DFT results

NbMo₅PtCu in Pmm2, #25 / HSE12s+SOC / density of states within about 0.2 eV of the Fermi level: 0.818 states/eV per atom
LaOs₂Al₂B in P4/mmm, #123 / HSE06 / density of states within about 0.2 eV of the Fermi level: 0.266 states/eV per atom